DFT results

Q: What does PBE give for MgZr2O5 (Cmcm) (in the MgTi2O5 lattice)?
A: The mean distance to the nearest neighbour is 1.931 Å and the mean distance from the Zr site to its 6 nearest neighbours is 2.034 Å.

Task: estimate the PBEsol result for PtCo3SnS2 (R-3m) (uniaxial strain ∥ [0001]: +1.6%, transverse dimensions constant).
Answer: mean distance to the nearest neighbour 2.282 Å, shortest distance from Co to its first shell of neighbours 2.142 Å and longest distance from Co to its first shell of neighbours 2.142 Å

Q: What does PBE give for cobalt diarsenide (Pnnm) (uniaxial strain ∥ [100]: +2%, transverse dimensions constant)?
A: The mean distance to the nearest neighbour is 2.368 Å, the shortest distance from Co to its first shell of neighbours is 2.368 Å and the longest distance from Co to its first shell of neighbours is 2.393 Å.

Q: What does LDA give for a sheet of Nb3WS4Se4 (+3% uniaxial strain in its plane, at right angles to a shortest lattice vector)?
A: The mean distance to the nearest neighbour is 2.456 Å, the height between the outermost atoms is 3.292 Å, the shortest distance from S to its first shell of neighbours is 2.397 Å, the longest distance from S to its first shell of neighbours is 2.464 Å and the transverse strain in the plane is -0.798 %.

Q: What does PBE give for InGa3Sb4 (Pmm2) (+3.6% shear strain between [001] and [100])?
A: The mean distance to the nearest neighbour is 2.702 Å, the shortest distance from Ga to its first shell of neighbours is 2.682 Å and the longest distance from Ga to its first shell of neighbours is 2.732 Å.

Task: estimate the PBEsol result for AgMn4O8 (R-3m) (uniaxial strain ∥ [11-20]: +2.4%, transverse dimensions constant).
Answer: mean distance to the nearest neighbour 1.950 Å, shortest distance from Ag to its first shell of neighbours 2.457 Å and longest distance from Ag to its first shell of neighbours 2.488 Å

Q: What does PBEsol give for YbC6 (P63/mmc) (-2.25% biaxial (0001) strain at constant perpendicular cell length)?
A: The mean distance to the nearest neighbour is 1.578 Å, the shortest distance from Yb to its first shell of neighbours is 2.596 Å and the longest distance from Yb to its first shell of neighbours is 2.596 Å.

Q: What does r2SCAN give for Ge13Si (R3m) (+3% biaxial (10-10) strain at constant perpendicular cell length)?
A: The mean distance to the nearest neighbour is 2.473 Å, the shortest distance from Si to its first shell of neighbours is 2.456 Å and the longest distance from Si to its first shell of neighbours is 2.487 Å.

Q: What does PBE give for a sheet of ZrPtSe4?
A: The mean distance to the nearest neighbour is 2.574 Å, the height between the outermost atoms is 3.341 Å, the lattice constant a is 6.497 Å, the lattice constant b is 7.215 Å and the mean distance from the Zr site to its 6 nearest neighbours is 2.692 Å.

Q: What does PBE+D3(BJ) give for ordered W0.25Mo0.75S2 (Imm2) (uniaxial strain ∥ [100]: +1.5%, transverse dimensions constant)?
A: The mean distance to the nearest neighbour is 2.399 Å, the shortest distance from S to its first shell of neighbours is 2.397 Å and the longest distance from S to its first shell of neighbours is 2.413 Å.

Task: estimate the PBE result for RbPb2PBr2 (P-6m2) (+2% biaxial strain in the (0001) plane, other dimensions held).
Answer: mean distance to the nearest neighbour 3.228 Å, shortest distance from Br to its first shell of neighbours 3.414 Å and longest distance from Br to its first shell of neighbours 3.427 Å

Q: What does PBEsol give for SrPbRu2O6 (I-42m) (+1% biaxial strain in the (110) plane, other dimensions held)?
A: The mean distance to the nearest neighbour is 2.101 Å, the shortest distance from O to its first shell of neighbours is 1.982 Å and the longest distance from O to its first shell of neighbours is 2.004 Å.